First-principles data

Crystal	System	Functional	Zero-point correction to the activation barrier (from the adsorbed state) [eV]	Zero-point correction to the transition-state energy (relative to the separated reactants) [eV]	Zero-point correction to the co-adsorption energy of both molecules before reaction [eV]	Zero-point correction to the reaction energy (from the separated reactants to the separated products) [eV]
Si(110), with one H on each top Si atom	etch step (*Si)(*SiH)SiF2 + HF(g) + HF(g) → (*SiH)SiF3 + *SiH + HF(g) (HF breaking the Si-Si back bond, with a second HF as the proton's relay; once the site has reacted with 1 HF), 1.25 nm² cell	r2SCAN+rVV10	-0.12	0.03	0.15	0.04